| Formula | Space group | System | Functional | Remark | Result |
|---|---|---|---|---|---|
| BaSrAu<sub>3</sub> | Amm2, no. 38 | - | PBEsol | - | density of electronic states g(E) within roughly 0.2 eV on either side of the Fermi level 0.459 states/eV per atom |
| HfS<sub>2</sub> | Pca2<sub>1</sub>, no. 29 | - | HSE06 | - | volume per atom 19.5 Å³ per atom |
| Ba<sub>2</sub>FePbO<sub>6</sub> | Fm-3m, no. 225 | - | LDA | not the ground state | net spin moment 0.35 Bohr magnetons per atom |
| Os<sub>4</sub>Pd<sub>5</sub> | I4/mmm, no. 139 | - | r²SCAN+rVV10 | - | volume per atom 14.4 Å³ per atom |
| Sr2Pb4I11Br | Pm | - | HSE06 | - | calculated E<sub>g</sub>^dir 3.010 eV |
| TiPt<sub>6</sub>Ge<sub>6</sub> | P6/mmm, no. 191 | - | PBEsol | - | E<sub>f</sub> -0.24 eV atom⁻¹ |
| GeSbTe<sub>3</sub> | P2<sub>1</sub>/m, no. 11 | - | r²SCAN+rVV10 | - | lattice constant a 7.074 angstrom; cell length b 4.116 angstrom; lattice constant c 10.43 angstrom; ρ<sub>calc</sub> 6.314 g/cc; ⟨d<sub>NN</sub>⟩ 2.878 angstrom; lattice angle β of the conventional cell 90.93 ° |
| Hf<sub>3</sub>Nb<sub>3</sub>Pt<sub>2</sub> | Pmm2, no. 25 | -1.5% strain applied along the [010] axis | PBEsol+DMFT | - | highest long-lived on-site d-electron moment in the paramagnetic (PM) phase 0.133 Bohr magnetons; largest instantaneous d-shell magnetic moment 1.748 Bohr magnetons; mass enhancement factor 1.068 |